When Se at the P position in CdGePAs (Cc, No. 9) (1 in 8) is calculated with r2SCAN+D3(BJ)-ATM, the substitution energy E_sub is 0.4 eV.

When a neutral S-on-Te antisite (next to 2 Mo and 1 W) in a sheet of WMoS2Te2 (36-atom cell) is calculated with HSE06 (remark: doubtful), the IP is 4.8 eV.

We ran LDA on CaZn2AlSi(100) (Imm2, No. 44) (12.0 Å film) and found that its electronic density of states near the Fermi level (within about 0.2 eV) is 0.366 states/eV per atom.

We ran r2SCAN on ZrPtNi3Pd (R3m, No. 160) and found that its ΔH_f is -0.5 eV/atom.

We ran LDA on Ti5Te4(101) (I4/m, No. 87) (10.3 Å film) and found that its computed electronic band gap is 0.0 eV.

We ran HLE16 on Cd4HgS3Se2(010) (R3m, No. 160) (8.4 Å film) and found that its IP is 7.4 eV.

We ran PET-OMAD-S (machine-learned potential) on the (110) surface of Al2AsBi (I-42d) (8.5 Å film) and found that its γ_surf is 0.6 J m⁻².

When Cl at the S position (site 5 of 8) in CdHg2Zn5S8 (P3m1, No. 156) (1 in 24) is calculated with PBEsol, the computed largest energy gap near the Fermi level is 0.272 eV and the computed E_LUMO − E_HOMO is 0.000 eV.

We ran LDA on MoPd2Au2(10-10) (P-3m1, No. 164) (9.7 Å film) and found that its work function Φ is 5.2 eV.

When the neutral Cr vacancy (8-fold site) in Cr8Ru (I4/mmm, No. 139) (27-atom cell) is calculated with HSE06, the electronic density of states near the Fermi level (within about 0.4 eV) is 0.566 states/eV per atom.

When N substituting for S in vysotskite (PdS) (P42/m) (1 in 16) is calculated with HSE06 (remark: doubtful: it includes the strain energy of another functional's geometry), the substitution energy E_sub is 4.3 eV.

We ran r2SCAN+SOC on an Au substitutional in Pt (I4/mmm, No. 139) (1 in 32) (remark: doubtful: it includes the strain energy of another functional's geometry) and found that its substitution energy E_sub is 0.3 eV.

We ran TASK on a neutral O vacancy (site 6 of 6) in Gd5V2O12 (C2) (38-atom cell) and found that its net spin magnetisation per cell is 74 Bohr magnetons and its largest on-site spin moment is 6.750 Bohr magnetons.

We ran HSE06 on Pt2Pd5(001) (C2/m, No. 12) (6.1 Å film) and found that its electronic density of states near the Fermi level (within about 0.2 eV) is 0.915 states/eV per atom.

When Mg3V2O8 (R-3m, No. 166) is calculated with PET-OMAD-S+D3(BJ) (machine-learned potential), the volume per atom is 11 Å³/atom.

When VRh8(100) (I4/mmm, No. 139) (8.0 Å film) is calculated with HSE06, the work function Φ is 4.3 eV.

When CuSiO3 (Pmma, No. 51) is calculated with PBEsol (remark: not the ground state), the largest on-site spin moment is 0.695 Bohr magnetons.

When the (10-10) surface of Ta2RuAl3 (P63/mmc) (4.4 Å film) is calculated with r2SCAN+SOC (remark: doubtful: it includes the strain energy of another functional's geometry), the γ_surf is 2.1 J m⁻².

We ran BEEF-vdW on the (110) surface of La5AgIn4 (P4/mmm) (10.4 Å film) and found that its work function Φ is 3.1 eV.

When P at the Se position in Sn4SeTe3 (Cmmm, No. 65) (1 in 4) is calculated with r2SCAN, the unit-cell edge length a is 8.876 Å, the lattice parameter b is 12.52 Å, the c is 4.397 Å, the mean distance between the dopant and its 6 nearest neighbours is 2.884 Å and the per-atom volume change ΔV/V_0 is -1.407 %.

When In substituting for Sr in SrCuO2 (Cmcm) (1 in 8) is calculated with r2SCAN, the substitution energy E_sub is 4.1 eV.

When Cu at the Pd position in Pd2Sn4Sb (R-3m, No. 166) (1 in 8) is calculated with r2SCAN+rVV10, the substitution energy E_sub is 1.1 eV.

When the neutral Ga vacancy (6-fold site) in MgZnGa4O8 (R3m, No. 160) (56-atom cell) is calculated with DD-r2SCANH, the net spin magnetisation per cell is 3 Bohr magnetons and the largest on-site spin moment is 0.807 Bohr magnetons.

We ran HSE06 on Hf2NbVN4 (Cm) and found that its computed electronic band gap is 0.0 eV.

We ran r2SCAN on SbAlO3 (R3m, No. 160) and found that its G_Hill is 55.69 GPa, its E_Hill is 144.4 GPa, its elastic constant C11 is 282.4 GPa, its elastic constant C12 is 98.34 GPa, its elastic constant C13 is 20.53 GPa and its elastic constant C33 is 238.0 GPa.

We ran PBEsol on CsIBr2(11-20) (R-3m, No. 166) (16.1 Å film) and found that its IP is 5.8 eV.

We ran PBEsol on a (001) film of ThC (about 8 Å thick, with Y for the outermost Th) and found that its electronic density of states near the Fermi level (within about 0.2 eV) is 0.758 states/eV per atom.

When Ba2ZnIn3Ga4 (P-4m2) is calculated with HSE06, the electronic density of states near the Fermi level (within about 0.4 eV) is 0.278 states/eV per atom.

We ran PET-OMat-S (machine-learned potential) on Os at the Ru position in Ru2B3 (P6_3/mmc, No. 194) (1 in 16) and found that its substitution energy E_sub is 0.1 eV.

We ran LDA on a neutral Se antisite on the Te site (site 5 of 5) in a sheet of In2Ga4Te5Se (36-atom cell) (remark: doubtful) and found that its E_vac − E_CBM is 3.9 eV.

When a (110) film of TiPt (about 8 Å thick, with Ni for the outermost Pt) is calculated with PBEsol, the average nearest-neighbour interatomic distance is 2.472 Å, the height difference Δz between the highest and lowest atoms is 6.590 Å and the distance from a substituted site to the nearest host atom in the film is 2.272 Å.

We ran HSE06 on the neutral W vacancy in VWMoRu (F-43m, No. 216) (32-atom cell) and found that its electronic density of states near the Fermi level (within about 0.4 eV) is 0.519 states/eV per atom.